DFT results

Q: What does HISS give for oxygen vacancy in low-density amorphous InGaZnO<sub>4</sub> (4.75 g/cm³) (number of atoms: 168, sample index: 4, Fermi level: CBM, reference: ½O<sub>2</sub>) (remark: a learned potential made the glass; not checked against measurements; corrected for the glass's own relaxation)?
A: The formation energy of the most stable site plus percolation barrier for migration, charge +2 is 5.12 eV.

Q: What does HISS give for amorphous indium gallium zinc oxide (In:Ga:Zn = 2:3:1 in atomic ratio) with interstitial hydrogen (averaged over samples, Fermi level at E<sub>C</sub>, chemical potential from ½H<sub>2</sub>) (remark: a learned potential made the glass; the activation energy is too high, to judge by measurements)?
A: The formation energy of the most stable site plus percolation barrier for migration, charge +1 is 0.76 eV.

Q: What does HISS give for an O vacancy in amorphous Ga-Zn oxide (Ga:Zn = 5:1) (174-atom sample no. 3, Fermi level at the conduction band minimum, against ½O2) (remark: a learned potential made the glass; not checked against measurements; the highest saddle's energy is only estimated; corrected for the glass's own relaxation)?
A: The formation energy of the most stable site plus percolation barrier for migration, charge +2 is 5.73 eV.

Q: What does HSE06 give for oxygen vacancy in amorphous In–Ga–Zn–O (In:Ga:Zn = 1:1:4) (averaged over samples, Fermi level at E<sub>C</sub>, chemical potential from ½O<sub>2</sub>) (remark: a learned potential made the glass; not checked against measurements)?
A: The formation energy of the most stable site plus percolation barrier for migration, charge +2 is 3.79 eV.

Q: What does DD-PBE0 give for interstitial H in amorphous In-Ga-Zn oxide (In:Ga:Zn = 1:4:1) (174-atom sample no. 3, Fermi level at the conduction band minimum, against ½H2) (remark: a learned potential made the glass; the activation energy is too high, to judge by measurements)?
A: The formation energy of the most stable site plus percolation barrier for migration, charge +1 is 1.42 eV.

Task: estimate the HSE06 result for V_O defect in amorphous Ga-Zn oxide, Ga/Zn = 1/1 (number of atoms: 162, sample index: 8, Fermi level: CBM, reference: ½O<sub>2</sub>) (remark: a learned potential made the glass; not checked against measurements).
Answer: formation energy of the most stable site plus percolation barrier for migration, charge +2 4.99 eV

Q: What does r²SCAN give for an O vacancy in amorphous In-Ga-Zn oxide (In:Ga:Zn = 1:2:1) (171-atom sample no. 6, Fermi level at the conduction band minimum, against ½O2) (remark: a learned potential made the glass; not checked against measurements)?
A: The formation energy of the most stable site plus percolation barrier for migration, charge +2 is 3.35 eV.

Task: estimate the r²SCAN result for interstitial H in amorphous In-Ga-O with an In/Ga atomic ratio of 1/1 (number of atoms: 180, sample index: 3, Fermi level: CBM, reference: ½H<sub>2</sub>) (remark: a learned potential made the glass; the activation energy is too high, to judge by measurements).
Answer: formation energy of the most stable site plus percolation barrier for migration, charge +1 0.24 eV